When the (100) surface of Cs2TeCl4Br2 (I4/mmm) (11.3 Å film) is calculated with TASK, the VBM depth below vacuum is 6.5 eV.
We ran DFT-r2SCAN on a 2D sheet of BiSbSeTe₂ (remark: doubtful) and found that its VBM depth below vacuum is 5.4 eV.
We ran DFT-PBEsol on the (110) facet of rubidium silicofluoride (No. 225) (t_film = 11.9 Å) and found that its VBM depth below vacuum is 8.1 eV.
We ran DFT-r2SCAN on the (100) facet of AlCd₂AgO₄ (No. 121) (t_film = 12.6 Å) and found that its VBM depth below vacuum is 6.7 eV.
We ran rVV10 on a 2D sheet of HfSeH₂ (No. 166) (layer number N = 1) and found that its VBM depth below vacuum is 5.7 eV.
We ran SG4 on the (010) facet of ordered Sc₀.₅Ga₀.₅N (No. 8) (t_film = 5.1 Å) and found that its VBM depth below vacuum is 4.2 eV.
We ran DFT (LDA) on the (100) surface of Be2HgZn3S6 (C2) (5.6 Å film) and found that its VBM depth below vacuum is 6.2 eV.
We ran DFT-r2SCAN on the (110) facet of CaLi₂Br₄ (No. 12) (t_film = 4.0 Å) and found that its VBM depth below vacuum is 7.2 eV.